First-principles data

A 2D slab of ordered PbS0.5Se0.5 (+2% uniaxial strain along the shortest lattice vector) was studied in vdW-DF-cx (remark: doubtful), where its ionization potential equals 4.42 eV.
Co2NiSi6 (P-3m1) (uniaxial ε_[0001] = +2.4%, ε⊥ = 0) was studied in DFT (PBE), where its calculated band gap equals 0.00 eV.